Calculated properties

| Crystal | Space group | Method | Result |
|---|---|---|---|
| C5H4BrClCuN | P2_1/c | hybrid DFT (HSE06) | calculated lowest direct bandgap 3.02 eV; calculated band-gap energy (incl. SOC) 2.74 eV |
| C23H30O9 | P1 | r2SCAN+rVV10 | calculated lowest direct bandgap 4.07 eV |